DFT results

r²SCAN on HSE06 geometries predicts that zinc replacing silicon in 4H-SiC (4H polytype, charge -1, spin 1/2, on the hexagonal site of Si, about Cs symmetry, nucleus: C with 4 Si at 1.88 to 1.90 Å, 5.99 Å from the atom with the most spin, mean of 2 alike) (remark: in a test radical the isotropic part was over 25% off the all-electron value) has a ¹³C Fermi contact term a of 6.26 MHz and a dipolar ¹³C hyperfine coupling constant T (A∥ = a_iso + 2T) of 2.94 MHz.